Computed values

Crystal & Symmetry & Case & Theory & Remark & Result \\
\hline
RuAl (ruthenium aluminide) & Pm-3m & Pd on the Ru site & r²SCAN & not checked against measurements & E$_{f}$ − E$_{f}$,min for Pd sites, Ru-rich limit bounded by zero native defect formation energy 0.00 eV; E$_{f}$ − E$_{f}$,min for Pd sites, Al-rich limit bounded by zero native defect formation energy 0.00 eV; E$_{f}$ − E$_{f}$,min for Pd sites at mid-range chemical potentials 0.00 eV \\
CoSi (cobalt monosilicide) & P2$_{1}$3 & Pd on the Co site & GGA-PBEsol & not checked against measurements & E$_{f}$ − E$_{f}$,min for Pd sites, Co-rich limit bounded by zero native defect formation energy 0.59 eV; E$_{f}$ − E$_{f}$,min for Pd sites, Si-rich limit bounded by zero native defect formation energy 0.00 eV; E$_{f}$ − E$_{f}$,min for Pd sites at mid-range chemical potentials 0.00 eV \\
Al$_{3}$Sc (scandium trialuminide) & Pm-3m & Pd on the Al site & GGA-PBEsol & not checked against measurements & E$_{f}$ − E$_{f}$,min for Pd sites, Al-rich limit bounded by zero native defect formation energy 0.13 eV; E$_{f}$ − E$_{f}$,min for Pd sites, Sc-rich limit bounded by zero native defect formation energy 0.00 eV; E$_{f}$ − E$_{f}$,min for Pd sites at mid-range chemical potentials 0.00 eV \\
TiSi2 & Fddd & Pd on Ti's site, with a the shortest axis and c the longest & RPBE & not checked against measurements & E$_{f}$ − E$_{f}$,min for Pd sites, Ti-rich limit bounded by zero native defect formation energy 1.23 eV; E$_{f}$ − E$_{f}$,min for Pd sites, Si-rich limit bounded by zero native defect formation energy 0.00 eV; E$_{f}$ − E$_{f}$,min for Pd sites at mid-range chemical potentials 0.00 eV \\
NiAl & Pm-3m & Pd on Ni's site & RPBE & not checked against measurements & E$_{f}$ − E$_{f}$,min for Pd sites, Ni-rich limit bounded by zero native defect formation energy 0.07 eV; E$_{f}$ − E$_{f}$,min for Pd sites, Al-rich limit bounded by zero native defect formation energy 0.00 eV; E$_{f}$ − E$_{f}$,min for Pd sites at mid-range chemical potentials 0.00 eV \\
MoSi$_{2}$ (molybdenum disilicide) & I4/mmm & Pd on the Si site & GGA-PBEsol & not checked against measurements & E$_{f}$ − E$_{f}$,min for Pd sites, Mo-rich limit bounded by zero native defect formation energy 0.00 eV; E$_{f}$ − E$_{f}$,min for Pd sites, Si-rich limit bounded by zero native defect formation energy 4.99 eV; E$_{f}$ − E$_{f}$,min for Pd sites at mid-range chemical potentials 0.68 eV \\